crystal & space group & method & remark & result \\
\hline
CsAcO2 & P63/mmc & r2SCAN meta-GGA & - & r2SCAN gap without the coupling 3.29 eV \\
C9H10N2S & P-1 & r2SCAN+rVV10 & - & distance to the next valence band 0.00 eV \\
PmCoH6 & R-3m & HSE06 hybrid DFT & 4f levels left out & calculated band gap 2.7 eV \\
K3AgNi2F9 & C2/m & r2SCAN+U & - & mean Bader basin volume (K) 18.4 Å³; mean Bader basin volume (Ag) 14.5 Å³; mean Bader basin volume (Ni) 8.4 Å³; mean Bader basin volume (F) 13.7 Å³ \\
Ta5FeRu6 & Immm & r2SCAN meta-GGA & - & calculated band gap 0.0 eV \\
Mg2PtAg & Fm-3m & r2SCAN meta-GGA & - & nearest neighbours (Mg–Ag) 2.78 Å; nearest neighbours (Mg–Pt) 2.78 Å \\
Sr2YGaTe5 & Cmc2_1 & r2SCAN+rVV10 & - & bulk modulus 36 GPa \\
SrAg2Ga & Pnma & r2SCAN meta-GGA & - & permittivity at 633 nm (ε1) -5.1; permittivity at 633 nm (ε2) 22 \\
NaZn4Sb3 & P63/mmc & r2SCAN meta-GGA & - & interband ε2 (0.5 eV) 4.3; interband ε2 (0.75 eV) 1.4; interband ε2 (1 eV) 0.72; interband ε2 (1.25 eV) 2.4; interband ε2 (1.5 eV) 5.2; interband ε2 (2 eV) 5.8 \\
FeRhIrPt & Pmmm & r2SCAN meta-GGA & - & states at the Fermi level per eV per atom of its element (Fe 3d) 0.48; states at the Fermi level per eV per atom of its element (Rh 4d) 0.68; states at the Fermi level per eV per atom of its element (Ir 5d) 0.73; states at the Fermi level per eV per atom of its element (Pt 5d) 0.44 \\
SrCa2Ga2 & P4/mbm & r2SCAN meta-GGA & - & reflectance (450 nm) 63 %; reflectance (550 nm) 74 %; reflectance (633 nm) 68 %; reflectance (650 nm) 66 % \\
BaZn2 & C2/m & r2SCAN meta-GGA & - & reflectance (450 nm) 56 %; reflectance (550 nm) 51 %; reflectance (633 nm) 52 %; reflectance (650 nm) 53 % \\